Computed values

- RuRhGa2 (Fm-3m): PBE (remark: doubtful: it includes the strain energy of another functional's geometry) formation energy -0.5 eV per atom
- SrFe2As2 (I4/mmm): PET-OMat-S (machine-learned potential) formation energy -0.5 eV per atom
- Si3GeSn2 (Imm2): PBEsol formation energy 0.1 eV per atom
- orthorhombic Na₃PN₂O₆ (#44): SevenNet-l3i5 (machine-learned potential) formation energy -1.2 eV per atom
- rhombohedral AgAu (#166): PBE formation energy 0.0 eV per atom; vs expt.: Ag0.5Au0.5 (alloy, Fm-3m): formation enthalpy = -0.95 kcal/mol (solid solution)
- Mg3ZnO4 (Pm-3m): r2SCAN formation energy -2.7 eV per atom
- orthorhombic TiGeSi (#43): MS2 (remark: doubtful: it includes the strain energy of another functional's geometry) formation energy -0.5 eV per atom
- NiRu2Al3 (P-3m1): r2SCAN (remark: doubtful: it includes the strain energy of another functional's geometry) formation energy -0.8 eV per atom